We ran DD-PBE0 on HSE06 geometries on Au on Si's site next to Ga on Si's site in diamond cubic Si (space group Fd-3m) (charge +1, spin 1/2, about Cs symmetry, nucleus: Si with 4 Si at 2.35 to 2.36 Å, 3.75 Å from the atom with the most spin, mean of 2 alike) and found that its net spin on the atom (in its Voronoi cell) is 0.029 electrons.
We ran LAK with a full core hole on r2SCAN geometries on the mean spectrum of 56 random O atoms in amorphous In-Ga-Zn oxide (In:Ga:Zn = 10:1:1) (defect-free, 1 eV broadening, energy scale calibrated to ZnO's measured peak) (remark: such values missed their lab check; a learned potential made the glass) and found that its onset of the O K-edge absorption (where the cross-section reaches 0.25 Mb) is 531.40 eV, its centroid of the O K-edge absorption (over 528 to 548 eV) is 538.30 eV, its peak energy of the O K-edge absorption (1st of 2 peaks) is 533.4 eV and its peak energy of the O K-edge absorption (2nd of 2 peaks) is 538.1 eV.
We ran HSE06-D3(BJ)//r2SCAN+rVV10 on the reaction O-SbCl2* + H2O → O-SbCl(OH)* + HCl (co-reactant's ligand exchange; following O-H* + SbCl3 → O-SbCl2* + HCl; the grafted Sb is bonded to one O of the surface) on low-cristobalite SiO2(101) with 4.9 single silanol groups per square nanometre (1.63 nm² cell) (remark: not checked against measurements) and found that its adsorption energy before reaction (negative if bound) is -0.76 eV, its reaction energy (from the separated reactants to the separated products) is 0.51 eV, its reaction energy (from the separated reactants to the separated products, at the best site found) is 0.40 eV, its reaction energy (from the separated reactants to the adsorbed products, before desorption) is 0.09 eV and its desorption energy of the gaseous product is 0.42 eV.
When vacancy-mediated Cr diffusion in hafnium diboride (space group #191) (on Hf's site, paired with a vacancy of Hf) is calculated with optB86b-vdW on r2SCAN geometries (remark: not checked against measurements; activation energies built on it missed their lab check), the migration barrier (within the (001) plane) is 5.53 eV, the upper bound on the migration barrier (in all three dimensions) is 8.70 eV and the top of the highest hop in which the guest moves (above the lowest guest-vacancy pair) is 3.78 eV.
When one Ar atom in amorphous La2Si2O7 network (at one cell's bottleneck, in a ring of 2 La, 2 Si and 4 O atoms, centred 1.89 Å from the nearest atom of the undisturbed glass, closest contact Ar to O 2.49 Å, at the transition state) is calculated with r2SCAN+rVV10 (remark: a learned potential made the glass; bonds of the glass change), the harmonic wavenumber of the guest with the glass held still (highest mode) is 310 cm-1 and the harmonic wavenumber of the guest with the glass held still (2nd highest mode) is 260 cm-1.
We ran r2SCAN on α-Ga2O3:W (R-3c) with W_Ga on 6.25% of Ga sites, 2.6×10²¹ cm⁻³ (periodic array of neutral dopants, at the undoped r2SCAN lattice, no spin-orbit coupling) (remark: not checked against measurements) and found that its shift of the valence band edge on doping (aligned at the host's cores) is -0.086 eV, its spectral weight kept by the valence band edge is 94 %, its share of the valence band edge on W is 0.3 % and its spin splitting of the valence band edge (minority minus majority) is 0.026 eV.
We ran PBEsol on r2SCAN+rVV10 geometries on an unsupported 8-cation-layer Hf0.5Zr0.5O2 (112) slab cleaved from the tetragonal P42/nmc phase (indexed on a 3.6 × 3.6 × 5.2 Å cell, Hf and Zr in alternate planes, with 1 × (O replaced by 2 Cl) on each face per 37 Å² cell) (remark: not checked against measurements; it may have no barrier to the lower form; only metastable) and found that its surface energy (mean of both faces, relative to the crystal and free HCl and H2O at 0 K) is 0.51 J/m², its energy relative to the bulk monoclinic (P21/c) phase and free HCl and H2O at 0 K is 251.6 meV per cation and its magnitude of the difference between its faces' vacuum levels is 0.09 eV.
When an As vacancy–N complex in the interface region of Al2O3 on the As-terminated (001) surface of GaAs (0.7 Å into the GaAs from interface 1, the upper As-terminated (001) face of GaAs against Al2O3) is calculated with HISS (remark: one site in one model; includes a wider rearrangement of the stack; the defect moves or rebonds away from this site; not checked against measurements), the binding energy (positive if bound) relative to a free N atom (Fermi level at mid-gap of GaAs) is 6.31 eV and the binding energy (positive if bound) relative to a free N atom (Fermi level at the CBM of GaAs) is 5.50 eV.